Computed values

Ca on Al's site next to Ti on Al's site in wurtzite AlN (space group P63mc) (charge -1, spin 1/2, about Cs symmetry, nucleus: Al with 4 N at 1.84 to 1.90 Å, 3.16 Å from the atom with the most spin, mean of 2 alike) was studied in r2SCAN on HSE06 geometries, where its quadrupole coupling eQVzz/h of ²⁷Al equals -2.93 MHz and its net spin on the atom (in its Voronoi cell) equals 0.002 electrons.
C on Al's site next to C on Al's site in alpha-Al2O3 (space group R-3c) (charge +3, spin 1/2, about C1 symmetry, nucleus: Al with 5 O at 1.82 to 1.99 Å, 1.99 Å from the atom with the most spin) was studied in DD-PBE0 on HSE06 geometries, where its quadrupole coupling eQVzz/h of ²⁷Al equals 8.18 MHz and its net spin on the atom (in its Voronoi cell) equals -0.006 electrons.